First-principles data

- H2S adsorbed on α-cristobalite SiO2(101) with 4.9 NH2 per nm², coverage 0.61 per nm², intact: r²SCAN+rVV10 (remark: the surface is metastable, as it has a lower form) distortion energy of the surface on adsorption 0.05 eV, E(adsorbate in adsorbed geometry) − E(relaxed free adsorbate) 0.01 eV, interaction energy of the strained adsorbate and surface in the distortion/interaction analysis -0.52 eV, nonlocal vdW term of the adsorption energy -0.13 eV, ZPE change on adsorption 0.06 eV, highest normal-mode wavenumber of the adsorbate in the harmonic approximation 2670 1/cm
- interstitial H in amorphous In-Ga-Zn oxide (In:Ga:Zn = 4:2:3), 168-atom sample no. 6: HSE06 hybrid DFT (remark: a learned potential made the glass; not checked against measurements; the RPA puts such levels lower in energy) depth of the (+1/-1) level below the conduction band edge with each charge state at its most stable site and only the hydride counted at -1 -0.92 eV, energy separation E<sub>C</sub> − E<sub>T</sub> for the +1/-1 transition between the lowest-energy sites of the two charge states -0.70 eV
- H-passivated Si(110) slab, one H per top Si atom, with 2.4 HCl per square nanometre adsorbed on it, cell area 1.25 nm²: r²SCAN+rVV10 (remark: a rebuilt layer, which a real surface needn't reach) initial-state mean Bader charge of the surface silicon atoms that go on to bond 1 added H 0.33 e, mean QTAIM (Bader) atomic charge of surface Si in the modified surface, 1 added H attached 1.02 e, ⟨d(Si–Si)⟩ of the intact back bonds before modification for surface Si bonded to 1 of the added H atoms 2.350 Å, d<sub>bb</sub>(Si–Si), mean over intact back bonds, after modification, surface Si bonded to 1 added H 2.345 Å
- gaseous V(OH)3⁻, quartet, anion of: trihydroxovanadium: PBE0-D3(BJ)//ωB97X-D3(BJ) (remark: the doublet is spin-contaminated, so the true gap may differ much) electronic energy of the doublet relative to the quartet 0.50 eV
- amorphous SiCN:H with a hydrogen content of 39 at.% (simulation cell Si<sub>36</sub>N<sub>22</sub>C<sub>28</sub>H<sub>54</sub>), reaction Si-H + H2 → Si-H + H2 of one molecule with one Si-H bond, r(Si–H) = 1.49 Å, one bond selected for low E<sub>TS</sub>, attacked Si CN = 1 (H) + 2 (N) + 1 (C), leaving H CN = 1 (Si): PBE0-D3(BJ) on r²SCAN+rVV10 geometries (remark: the glass is a bond-switching model) calculated Γ-point band gap of the cell before the molecule is introduced 5.49 eV, calculated Γ-point band gap of the supercell in the pre-reaction complex 5.59 eV, calculated band gap E<sub>g</sub> at Γ for the transition structure 4.18 eV, calculated HOMO–LUMO gap of the product cell at Γ 5.49 eV
- O vacancy in the near-interface region of amorphous HfO<sub>2</sub> on a single WS<sub>2</sub> layer, 5.2 Å from interface 1 in a-HfO<sub>2</sub>, coordinated by 4 Hf: HSE06+D3(BJ) (remark: one site in one model; includes a wider rearrangement of the stack; not converged with the cell's size; a lower structure may be missing; this method missed its lab check) Hubbard U of the defect level, U_eff, with q = +1 as the middle charge state -1.69 eV
- two H at a single O vacancy site in amorphous In Zn oxide with In and Zn in the atomic ratio 1:2, site-averaged: HISS + transition-state theory with r²SCAN prefactors (remark: a learned potential made the glass; not checked against measurements) log10 of the hop rate (s⁻¹) for the lowest-barrier H jump between metal atoms, charge state 0, 100 °C 4.5, log10 of the hop rate (s⁻¹) for the lowest-barrier H jump between metal atoms, charge state 0, 250 °C 7.1, log10 of the hop rate (s⁻¹) for the lowest-barrier H jump between metal atoms, charge state 0, 400 °C 8.5
- amorphous In-Zn oxide (In:Zn = 1:3), O atom (neighbours Zn at 1.94 Å (which has 4 O), Zn at 1.96 Å (3 O), Zn at 2.16 Å (5 O), In at 2.27 Å (6 O); 2.52 Å from the defect) at an O vacancy (charge +2; the missing O was bonded to 1 In and 3 Zn; nearest metals Zn at 2.1 Å, In at 2.2 Å, Zn at 2.3 Å, Zn at 2.4 Å and In at 3.4 Å): r2SCAN meta-GGA (remark: such values missed their lab check; a learned potential made the glass; includes a lasting rearrangement of the glass) C_Q(¹⁷O) 3.58 MHz, quadrupolar asymmetry 0.58
- the gas-phase dissociation AlH2(iBu)⁻ → AlH2 + iBu⁻: ωB97M-V//ωB97X-D3(BJ) (remark: not checked against measurements) dissociation energy at 0 K 3.46 eV
- amorphous In-Ga-Zn oxide (In:Ga:Zn = 10:1:1), O atom (bonded to 4 In; 2.69 Å from the defect) at interstitial H (charge -1; as H on metal; nearest metals In at 1.8 Å, In at 2.7 Å, In at 2.7 Å, In at 3.1 Å and In at 3.1 Å): HSE06 on r²SCAN geometries (remark: such values missed their lab check; a learned potential made the glass; usually not the lowest form at this charge) C_Q(¹⁷O) 2.09 MHz
- ligand redistribution RhCl(CO)<sub>2</sub>(g) + SiH<sub>2</sub>Cl<sub>2</sub>(g) → RhH(CO)<sub>2</sub>(g) + SiHCl<sub>3</sub>(g): ωB97M-V//ωB97X-D3(BJ) (remark: not checked against measurements) singlet TS enthalpy at 298 K with respect to the isolated reactants (step 2 of 2) -56.4 kJ mol⁻¹
- CCH<sub>2</sub>CHC adsorbed on CN-precovered Ru(0001) with 2.0 CN per nm², A = 1.02 nm²: rev-vdW-DF2 (remark: this method missed its lab check on clean surfaces) ΔE<sub>form</sub> (ref. CH<sub>4</sub>(g) and H<sub>2</sub>(g)) 3.22 eV, coverage-induced change in adsorption energy from the clean surface (positive if weaker) 0.05 eV
- short-circuited Cu(110)/wurtzite AlN(0001)/Cu(110) capacitor, monodomain ferroelectric 8 cation layers thick, fcc Cu strained to be commensurate with it, sharp interfaces, layers indexed from the interface where P points into the film: r²SCAN+rVV10 (remark: not checked against measurements) out-of-plane polar cation–anion displacement δ<sub>z</sub> in cation plane 7 0.57 Å, out-of-plane polar cation–anion displacement δ<sub>z</sub> in cation plane 8 0.61 Å
- InGaZnO<sub>4</sub> in a low-density amorphous state at 5.24 g/cm³, O atom (bonded to 1 In and 2 Zn; 3.92 Å from the defect) at interstitial H (charge +1; as a hydroxyl; nearest metals In at 2.6 Å, In at 2.7 Å, In at 2.7 Å, Zn at 2.7 Å and Zn at 3.6 Å): LAK on r²SCAN geometries (remark: such values missed their lab check; a learned potential made the glass) C_Q(¹⁷O) -4.34 MHz
- gas-phase dissociative electron attachment e⁻ + AlCl2(Me-amd) → AlCl(Me-amd)⁻ + Cl, Me-amd: N,N'-dimethylacetamidinato: r²SCAN-D4//ωB97X-D3(BJ) (remark: not checked against measurements) thermodynamic energy threshold E<sub>thr</sub> at 0 K 4.57 eV
- amorphous Al<sub>2</sub>O<sub>3</sub> with 7.2 OH/nm², reaction C4H10O3P* + H* → BuPO3H2 at a full inhibitor layer of butylphosphonic acid (bound by BuPO3H2 + OH* → PC4H10O3* + H2O; 5.4 per nm²), supercell area of 1.11 nm²: transition-state theory on ωB97M-V//r²SCAN+rVV10 (remark: r2SCAN+rVV10 missed its lab check on layers' densities and losses; a higher saddle may lie on the way; one patch of a glass that a learned potential made; other bonds change too; the loss may only thin the layer; the slab has a lower form) base-10 logarithm of the per-site net rate in s⁻¹ at 150 °C, assuming no competing reactions -0.7, base-10 logarithm of the per-site net rate in s⁻¹ at 250 °C, assuming no competing reactions 1.9, base-10 logarithm of the per-site net rate in s⁻¹ at 350 °C, assuming no competing reactions 3.7, base-10 logarithm of the per-site net rate in s⁻¹ at 450 °C, assuming no competing reactions 5.0
- elementary step HN(CH<sub>3</sub>)<sub>2</sub>* → N(CH<sub>3</sub>)<sub>2</sub>* + H* on the N-terminated (10-11) surface of ε-phase TaN: optB88-vdW//rev-vdW-DF2 (remark: the same calculation in rev-vdW-DF2 missed its lab check) forward activation barrier from the adsorbed reactant 0.86 eV, E<sub>a</sub>,app (from the gas-phase reactant) -1.14 eV
- bimolecular surface reaction of Al(CH<sub>3</sub>)<sub>2</sub> and WF<sub>6</sub> adsorbates to Al(CH<sub>3</sub>)<sub>2</sub>F and WF<sub>5</sub> adsorbates on the (110) face of tungsten: optB88-vdW//rev-vdW-DF2 (remark: the same calculation in rev-vdW-DF2 missed its lab check; an adsorbed state has a lower form, perhaps behind a barrier; only an estimate, as no saddle converged; the top lies below the separated reactants or products) reaction barrier referenced to the separately adsorbed reactants -0.07 eV
- LiS<sub>2</sub>Sn (space group R-3m), r²SCAN geometry: HSE06 + Boltzmann transport with a constant mean free path (remark: not checked against measurements; the lattice has imaginary phonons at 295 K in one or more functionals) Δρ<sub>⊥</sub>/ρ<sub>0</sub> (orbital, averaged over three axes, Bλ = 100 T·nm) 0.25 %, Δρ<sub>⊥</sub>/ρ<sub>0</sub> (orbital, averaged over three axes, Bλ = 1000 T·nm) 17 %, longitudinal Lorentz-force magnetoresistance Δρ/ρ<sub>0</sub> (three-axis mean, B × mean free path = 100 T nm) 0.20 %, longitudinal Lorentz-force magnetoresistance Δρ/ρ<sub>0</sub> (three-axis mean, B × mean free path = 1000 T nm) 13 %
- bare (-111) surface of monoclinic HfO<sub>2</sub>, top Hf atom (originally bonded to 6 O) carrying 1 CH3COO (the surface has 1 H on its O atoms), cell area 1.31 nm²: r²SCAN+rVV10 Bader charge of the Hf atom 2.77 e, Σq_Bader over the ligands -0.73 e, outward relaxation of the Hf atom 0.05 Å, smallest bond length linking the hafnium atom to the surface 2.08 Å, number of unbroken bonds between the Hf atom and the surface 6
- aqueous Si–N hydrolysis of the Si(NHSiH<sub>3</sub>)(NH<sub>2</sub>)<sub>2</sub>-NHSiH<sub>3</sub> cluster model of SiN_x with water as the attacking species, associative pathway in pure water, 3 extra explicit H2O: ωB97M-V/C-PCM//B3LYP-D4 (remark: this method missed its lab check; in ωB97M-V/SMD it lies below a neighboring minimum, so is no barrier from that side) Gibbs free energy of TS3 (H transfer) relative to the separated reactants at 25 °C 42.7 kJ mol⁻¹, G<sub>rel</sub> of the 4th TS (Si–N bond-breaking step, 25 °C, separated reactants as reference) 31.0 kJ mol⁻¹
- antipolar orthorhombic (Pbca) HfO2 with V on 6.25% of the cation sites and N on 3.12% of the anion sites, stress-free, one quasi-random Hf30V2O62N2 cell: DFT (PBEsol) (remark: not checked against measurements) calculated VBM–CBM gap (counting any defect levels) 2.23 eV
- Mo(110) with adsorbed PH: rev-vdW-DF2 (remark: this method missed its lab check) ΔE<sub>form</sub> (ref. PH<sub>3</sub>(g) and H<sub>2</sub>(g)) -2.38 eV
- SiH<sub>3</sub>Cl* on Si-terminated tetragonal MoSi<sub>2</sub>(112) with O* preadsorbed at 12.1 nm⁻², A = 1.24 nm²: RPBE//rev-vdW-DF2 (remark: the same calculation in rev-vdW-DF2 missed its lab check on clean surfaces; the surface itself rearranges; the layer has a lower arrangement that the search missed; may include a further rebuilding of the surface; it binds differently on the clean surface) coverage-induced change in adsorption energy from the clean surface (positive if weaker) -0.05 eV
- amorphous gallium zinc oxide with an atomic Ga:Zn ratio of 5:1, Ga atom (bonded to 4 O; 3.52 Å from the defect) at interstitial H (charge +1; as a hydroxyl; nearest metals Ga at 2.3 Å, Ga at 2.4 Å, Zn at 2.4 Å, Ga at 2.7 Å and Ga at 2.8 Å): r2SCAN meta-GGA (remark: not checked against measurements; a learned potential made the glass; without the cell's charged background, about 0.2 eV higher per unit of positive charge; with the core hole its sign may differ) initial-state gallium 1s core-electron binding energy minus its mean value in the film without defects 0.03 eV, initial-state Ga 1s core-level binding energy shift relative to the same atom in the defect-free structure 0.20 eV
- polar orthorhombic (Pca21) ZrO2 with uncompensated vacancies on 3.12% of the O sites, (001) film at -2% biaxial strain, Zr32O62 cell, single domain, axis 1 the long one and 3 along the polarization as counted from fluorite: r2SCAN meta-GGA (remark: not checked against measurements) elastic stiffness coefficient c11 (Voigt notation) 420 GPa, elastic stiffness coefficient c22 (Voigt notation) 378 GPa, elastic stiffness coefficient c33 (Voigt notation) 377 GPa, elastic stiffness coefficient c23 (Voigt notation) 137 GPa, elastic stiffness coefficient c13 (Voigt notation) 129 GPa, elastic stiffness coefficient c12 (Voigt notation) 188 GPa
- bare NiSi(010), in the setting Pnma, whose b is the shortest axis, C atom (in CH3; bonded to 3 H, and to Si of the surface; 1.5 Å above the adsorbate-free surface's top heavy atom) of reacted GaMe3 (split into CH3Ga (on Ni and Si) and 2 × CH3 (on Si)), coverage 0.89 per nm²: PBEsol ΔSCF on r²SCAN+rVV10 geometries (remark: its lab check passed, but had no case like this; the thin slab distorts; the surface is metastable, as it has a lower form; other products may be lower) Fermi-referenced C 1s XPS binding energy calibrated to a single measured peak 283.75 eV
- neutral loss of NH<sub>3</sub> on electron ionization of gaseous InH(NH<sub>3</sub>) (products: InH⁺ + NH<sub>3</sub> + 2 e⁻): r²SCAN-D4//ωB97X-D3(BJ) (remark: not checked against measurements) thermodynamic energy threshold E<sub>thr</sub> at 0 K 8.30 eV
- bare Ir(111), C atom (in CH3; bonded to 3 H, and to Ir of the surface) of the adsorbed product of the step NMe2* → NMe* + CH3* (earlier: NMe2 is adsorbed alone), coverage 0.98 per nm²: r²SCAN+rVV10 (remark: the product may have lower forms) internuclear distance of the carbon-hydrogen bond 1.09 Å, C–Ir bond length to the surface 2.11 Å, z coordinate relative to the highest non-hydrogen atom of the slab without adsorbate 2.2 Å
- otherwise H-covered Ge(110), band of the bend of GeH bonded to three Ge (2 modes per cell) at the reacting site before the step GeH4(g) → GeH3* + H* (at two bonded surface atoms (bare Ge and bare Ge)), 1.4 nm² cell: r²SCAN+rVV10 intensity-weighted band centre (harmonic) 578 1/cm, harmonic wavenumber ν̃ of the deuterated analogue (D instead of H) 412 1/cm
- gas-phase dissociation ZrCl3(NHMe)⁻ → ZrCl2(NHMe)⁻ + Cl: ωB97M-V//ωB97X-D3(BJ) (remark: not checked against measurements) dissociation energy at 0 K 5.18 eV
- NiCl<sub>2</sub> (10-14) surface, reaction Ni* + 2 Cl* + en(g) → Ni vacancy + NiCl2(en)(g) (en = ethylenediamine) at a top Ni atom (originally bonded to 5 Cl), cell area 1.44 nm²: RPBE//r²SCAN+rVV10 (remark: not checked against measurements) energy of the overall reaction per atom removed -0.04 eV